Ru3Pt2Ag(0 1 0) slab (Cm), 8.1 Å thin film by mBEEF (remark: doubtful: it includes the strain energy of another functional's geometry) => E_surf 2.16 J m⁻²
CdSn4Se5(1 0 0) slab (I4/m), 4.7 Å thin film by r2SCAN => E_surf 0.32 J m⁻²
Ag2ZnSiO4(1 0 0) slab (I-4), 7.4 Å thin film by r2SCAN => E_surf 0.98 J m⁻²
LiSeAsS(0 1 0) slab (Cm), 5.3 Å thin film by PET-OMat-S+D3(BJ) (machine-learned potential) => E_surf 0.37 J m⁻²